Calculated properties

According to HSE06 (partly with r²SCAN force constants) + T-matrix, substitutional Cl in carbon [#227] (charge +2, 1 unpaired electron) (remark: not checked against measurements; leaves out scattering by the defect's spin or reorientation; from a small supercell, whose images affect the defect strongly; the force constants are rough) has a f$_{res}$,min from the phonon scattering phase shifts, sharp or broad resonance of 7.7 THz.

According to r²SCAN, interstitial H next to interstitial O in bixbyite In2O3 [Ia-3] (net spin 1 μB at charge +2 and 0 μB at charge +1, in a metastable form at charge +1) (remark: the pair isn't bound at some charges) has a generalised configuration coordinate offset ΔQ between the +2 and +1 charge states of 2.36 amu^½ Å and a largest atom displacement on changing charge state, +2/+1 of 0.16 angstrom.

According to LAK on r²SCAN geometries, an In atom (bonded to 4 O; to 5 O without the defect; 2.34 Å from the defect) at an O vacancy (charge +2; the missing O was bonded to 3 In; nearest metals In at 2.3 Å, In at 2.3 Å, In at 2.4 Å, Zn at 3.1 Å and In at 3.6 Å) in indium zinc oxide (amorphous, 2 In per 1 Zn) (remark: such values missed their lab check, which had only other elements; a learned potential made the glass) has a quadrupole coupling constant C_Q of ¹¹⁵In of 232 MHz.

At the RPBE ΔSCF on r²SCAN+rVV10 geometries level, an F atom (bonded to Hf; one of 2 alike) of intact adsorbed HfF4 on pristine Co(0001) (coverage 1.19 per nm²) (remark: its lab check passed, but had no case like this) shows a F 1s core-level binding energy (CLBE, Fermi-level reference, aligned to one measured peak) of 684.53 eV.

According to harmonic transition-state theory on r²SCAN+rVV10//rev-vdW-DF2, the elementary step Al(C$_{2}$H$_{5}$)$_{3}$* → Al(C$_{2}$H$_{5}$)$_{2}$* + C$_{2}$H$_{5}$* on RuAl(110) with mixed Al/Ru termination (remark: the same calculation in rev-vdW-DF2 missed its lab check on barriers; the slab's lower magnetic state isn't used) has a log10 of the forward rate constant in s⁻¹ at 200 °C of 9.7, a log10 of the forward rate constant in s⁻¹ at 300 °C of 10.4, a log10 of the forward rate constant in s⁻¹ at 400 °C of 10.8, a log10 of the backward rate constant in site⁻¹ s⁻¹ at 300 °C and unit coverages of 6.5 and a log10 of the fraction of gas-phase collisions with the surface that lead to reaction at 300 °C of 0.0.

At the HSE06 ΔSCF on r²SCAN geometries level, an In atom (with a share of the trapped electrons; neighbours O at 2.05, 2.09, 2.15 and 2.23 Å; nearest metal In at 2.91 Å; 2.16 Å from the defect) at an O vacancy with one H 2.6 Å away (charge -1; as H on metal; the missing O was bonded to 3 In and 1 Ga; the metals nearest to the vacant site are In at 1.7 Å, Ga at 2.2 Å, In at 2.2 Å, Ga at 2.5 Å and Ga at 3.5 Å) in amorphous In-Ga oxide (In:Ga = 2:1) (remark: not checked against measurements; a learned potential made the glass; metals trap two of the electrons, and in HSE06 such forms are almost never as stable as charge +1; without the cell's charged background, about 0.2 eV higher per unit of positive charge) shows a ΔE$_{B}$(In 3d) with respect to the pristine-film In average of -0.43 eV.

According to rev-vdW-DF2, the transition state for diffusion of F into the Si-terminated hexagonal MoSi2(10-11) surface (the most weakly bound atom of an adsorbed layer of 9.8 F atoms/nm² (7 per cell), with the others left on the surface, between its most stable site up to 2.15 Å deep and that 2.15 to 4.3 Å deep) has a vertical offset of F above the highest atoms of the clean substrate of -3.26 angstrom, a shortest d(F–Si) of 1.91 angstrom, a shortest d(F–Mo) of 2.14 angstrom, a distance from F to its nearest F neighbor in the adlayer of 5.47 angstrom and a Bader charge on F of -0.95 e.

At the rev-vdW-DF2//r²SCAN+rVV10 level, the removal of one surface atom as Ir(g) on initially bare Ir(100), after adsorbing 0.9 I per nm² (1.18 nm² cell) (remark: not checked against measurements; an upper bound) shows an energy required for removal at the least strongly held site found, any ligands being taken from the surface of 8.21 eV.

At the RPBE ΔSCF on r²SCAN+rVV10 geometries level, a surface Ti atom (bonded to 8 Si, and to S of the adsorbate; 0.1 Å below the adsorbate-free surface's top heavy atom) beside adsorbed atomic S on clean C54-TiSi$_{2}$(001) slab (coverage 0.64 per nm²) (remark: its lab check passed, but had no case like this; the thin slab distorts; the surface is metastable, as it has a lower form; its calibration, in a metal, may not carry over) shows a Ti 2p3/2 core-level binding energy (CLBE, Fermi-level reference, aligned to one measured peak) of 453.79 eV.

According to HISS, an O_3≡Si• defect near the SiO$_{2}$/Si(001) interface (model 2) (2.6 Å into the amorphous SiO2 from interface 1, total charge +1, reaction: Si-H → bare Si + H on a nearby anion) (remark: one path at one site in one model; the products have a lower arrangement; the same calculation in HSE06 missed its lab check) has a relative energy of the final state, referenced to the neutral passivated site and a Si VBM hole of 2.96 eV.

According to LC-ωPBE-D3(BJ)/SMD//B3LYP-D4, the aqueous cleavage of the Sn-O bond of SnF3-OSn(OH)3 (a cluster model of SnO2) by acid hydrolysis with H3O⁺ (3 further explicit waters, etchant at 1 mol/L, hydrolysis) (remark: this method missed its lab check; includes the metal's uptake of water; the metal may hold too few waters; forms with a further bridge, which can be much lower, were left out) has a ΔG$_{RC}$ relative to isolated reactants (T = 25 °C) of -148.2 kJ mol⁻¹, a Gibbs energy of the transition state relative to the separated reactants (Sn-O breaking and H transfer, 25 °C) of -82.7 kJ mol⁻¹ and a Gibbs free energy of the product complex relative to the separated reactants at 25 °C of -120.5 kJ mol⁻¹.

According to HSE06 on r²SCAN geometries, a Ga atom (bonded to 5 O at 1.84 to 2.07 Å) in amorphous In-Ga oxide (In:Ga = 1:5) (defect-free, quenched sample 6) (remark: such values missed their lab check; a learned potential made the glass) has a C_Q (e²qQ/h) of ⁷¹Ga of -15.0 MHz.

According to PBEsol ΔSCF on r²SCAN+rVV10 geometries, an O atom (in O4Ru; bonded to Ru, and to N of the surface) of reacted RuO4 (split into O3Ru (on Ga and N) and O (on Ga)) on clean GaN(10$\bar{1}$0) surface (coverage 1.01 per nm²) (remark: its lab check passed, but had no case like this; other products may be lower; less sure, as electrons probably drifted into a level that the hole pulls down) has a BE(O 1s) relative to E$_{vac}$ of the surface prior to adsorption (single-line experimental calibration) of 537.53 eV.

According to HSE, a F–F defect pair (F$_{\mathrm{O}}$–F$_{\mathrm{O}}$) in ferroelectric orthorhombic hafnia (charge -1, spin 1/2, on the O site with 3 Hf at a mean 2.10 Å and the O site with 4 Hf at a mean 2.18 Å, about C1 symmetry, nucleus: F with 3 Hf at 2.12 to 2.30 Å, 1 F at 2.24 Å and 2 O at 2.32 to 2.43 Å, part of the defect, 3.28 Å from the atom with the most spin) (remark: this charge is never the stable one; the electron may be partly the host's own; in a test radical the isotropic part was over 25% off the all-electron value) has a principal fluorine-19 hyperfine coupling closest to zero of 59.5 MHz, a principal value of A(¹⁹F) with the second-largest magnitude of 60.7 MHz, a principal fluorine-19 hyperfine coupling of greatest magnitude of 94.4 MHz and an A$_{FC}$^core(¹⁹F) of -3.93 MHz.

According to RPBE on r²SCAN geometries, vacancy-mediated migration of Bi in Al$_{3}$Ru$_{2}$ [#139] (starting from Bi on Ru's site and a vacancy of Ru, whose lowest pair has Bi moved to Al's site, rich limits set by the pure elements or spontaneous vacancies, ignoring other compounds) (remark: the same calculation in r2SCAN missed its lab check; an upper bound; diffusion in real samples may be far faster) has an activation energy for diffusion including vacancy formation in the ruthenium-rich limit of 4.91 eV and an activation energy for diffusion including vacancy formation in the aluminum-rich limit of 3.23 eV.

At the rev-vdW-DF2 level, I substituting for one Si atom in the top layer of Si/Ti-terminated Ti$_{5}$Si$_{3}$(0001) (I relaxes off the site) (remark: this method missed its lab check on pure metals; reference state: run without spin, though it may be magnetic) shows an energy of the impurity at this site relative to the same kind of site 5.1 Å deep (negative means more stable here) of -3.44 eV.

According to B3LYP-D4/C-PCM, the aqueous SiF$_{3}$-CH$_{2}$SiH$_{3}$ + NH$_{2}$O⁻ reaction (Si-C bond broken, SiC or SiCO cluster model) (3 further explicit waters, etchant at 1 mol/L, associative path) (remark: this method missed its lab check) has a Gibbs free energy rise ΔG (25 °C, between the two barrier-defining points of ωB97M-V) of 138.3 kJ mol⁻¹.

According to r²SCAN, nitrogen substituting for oxygen together with added fluorine near the amorphous SiO$_{2}$/amorphous InGaZnO$_{4}$ interface (1.3 Å into the amorphous InGaZnO4 from interface 1) (remark: one site in one model; a metastable level in HSE06; the glass itself may hold the carrier; includes a wider rearrangement of the stack; an unsure charge correction; its depth differs with its charge; the same calculation in HSE06 missed its lab check) has an ε(+6/+5) − E$_{VBM}$, a-InGaZnO$_{4}$ of 1.05 eV, an ε(+4/+3) − E$_{VBM}$, a-InGaZnO$_{4}$ of 1.36 eV and an ε(+3/+2) − E$_{VBM}$, a-InGaZnO$_{4}$ of 0.75 eV.

At the r²SCAN+rVV10 level, the reaction O-InMe2* + MeOH → O-InMe(OMe)* + CH4 (co-reactant's ligand exchange; following O-H* + InMe3 → O-InMe2* + CH4; the grafted In is bonded to one O and one OH of the surface) on α-cristobalite SiO2(101) with 4.9 single silanols per nm² (1.63 nm² cell) (remark: charges from the smooth valence density) shows a q$_{Bader}$(reacting In) at the TS of 1.63 e and a q$_{Bader}$(reacting C) at the TS of -0.42 e.

According to PBEsol on HSE06 geometries, a Se atom occupying a C lattice site in 4H-silicon carbide (4H polytype, charge +1, spin 1/2, on the hexagonal site of C, about Cs symmetry, nucleus: Si with 4 C at 1.88 to 1.90 Å, 2.68 Å from the atom with the most spin) has a N↑ − N↓ in the atom's Voronoi cell of 0.048 electrons.

According to DD-PBE0 on HSE06 geometries, a S atom occupying an O lattice site in rutile tin dioxide [#136] (charge +1, spin 1/2, about C2v symmetry, nucleus: Sn with 6 O at 2.06 to 2.10 Å, 3.75 Å from the atom with the most spin, mean of 2 alike) (remark: this charge is never the stable one) has a N↑ − N↓ in the atom's Voronoi cell of 0.000 electrons.

According to rev-vdW-DF2//r²SCAN+rVV10, the etch step *RuO3 + *Cl → RuO3Cl(g) (the Ru is an adatom, and takes Cl from the terrace) on Ru(10-10) with 1.1 Cl per nm² on its terrace (0.92 nm² cell) (remark: not checked against measurements; its electronic state is in doubt; r2SCAN+rVV10's magnetism here may be an artefact) has a surface reaction energy before product desorption of 0.15 eV.

According to ωB97X-D3(BJ), the gas-phase ligand exchange SiH2(CH3)(N(CH3)2) + BH3 → SiH3N(CH3)2 + BH2CH3 has an internuclear separation of the reacting Si–C bond in the first reactant of 1.87 angstrom, a Si–C Mayer bond order in the first reactant (reacting bond) of 1.10, a Si Hirshfeld charge (first reactant) of 0.36 e, a length of the boron–hydrogen bond that reacts in the second reactant of 1.20 angstrom, a Mayer bond order of the second reactant's reacting boron–hydrogen bond of 0.98 and a net atomic charge of B in the second reactant from Hirshfeld analysis of 0.18 e.

At the DFT-LDA level, wurtzite-structure GaN containing 8.33 at.% zinc and 8.33 at.% zirconium relative to total cations ((0001) film at 0% biaxial strain, one quasi-random Ga40Zn4Zr4N48 cell, uniform polarization reversal through the layered hexagonal structure) (remark: the same calculation in r2SCAN+rVV10 missed its lab check; real films switch at far lower fields) shows an intrinsic coercive field for forward switching, from the steepest slope of the energy path of 37.1 MV/cm and an intrinsic coercive field for backward switching, from the steepest slope of the energy path of 36.8 MV/cm.